Computed values

Q: What does Boltzmann equation in r2SCAN give for Na5VS4 (Pbca) (temperature: 300)?
A: The mean width of the phonons, as a share of their frequency, at 300 K by the Boltzmann equation in r2SCAN is 2.75 % and the share of the lattice thermal conductivity that is tunnelling between modes at 300 K by the Boltzmann equation in r2SCAN is 27.45 %.

Task: estimate the r2SCAN, at 0 K, by one route result for KSr₂BiTi₄O₁₂ (Pmm2, #25).
Answer: spontaneous polarisation 63.1 μC/cm²

Task: estimate the PBEsol result for Ti₅Ag₂C₃ (R3̄m, #166).
Answer: resistivity at 300 K of a square wire 8 nm wide 49.2 μΩ cm

Task: estimate the r2SCAN result for Co₃Ni₃CuSi₁₄ (R3, #146).
Answer: formation energy -0.34 eV per atom